## otherwise H-covered Si(110), reaction CH3* + H* → CH4(g) (recombinative desorption) at two bonded surface atoms (Si-CH3 and Si-H), 1.25 nm² cell
transition-state theory on HSE06-D3(BJ)//r2SCAN+rVV10 results
remark: r2SCAN+rVV10 missed its lab check on barriers
log10 of the rate constant of crossing the barrier in s⁻¹ (from the start of the path, 400 °C): -8.6
log10 of the rate constant of crossing the barrier in s⁻¹ (from the start of the path, 600 °C): -3.6
log10 of the rate constant of crossing the barrier in s⁻¹ (from the start of the path, 800 °C): -0.4
log10 of the rate constant of crossing the barrier in s⁻¹ (from the start of the path, 1000 °C): 1.8

## a-SiO2 surface with OH coverage of 4.1 nm⁻², etch step (*O)2SiF2 + HF(g) + MeOH(g) → (*O)SiF3 + *OH + CH3OH(g) (HF breaking the Si-O back bond, with MeOH as the proton's relay; once the site has reacted with 1 HF), Si center, neighbors before reaction F (1.57 Å), F (1.58 Å), O (1.60 Å) and O (1.61 Å), scission of the 1.61 Å bond, 1.45 nm² cell
transition-state theory on RPBE//r2SCAN+rVV10 results
remark: r2SCAN+rVV10 missed its lab check on barriers; a higher saddle may lie on the way; one patch of a glass that a learned potential made; one site of one small amorphous model; the products lie above the transition state; the surface is metastable, as it has a lower form
log10 of the rate constant of crossing the barrier in s⁻¹ (from the adsorbed state, 25 °C): 0.2
log10 of the rate constant of crossing the barrier in s⁻¹ (from the adsorbed state, 250 °C): 5.1
log10 of the rate constant of crossing the barrier in s⁻¹ (from the adsorbed state, 600 °C): 7.6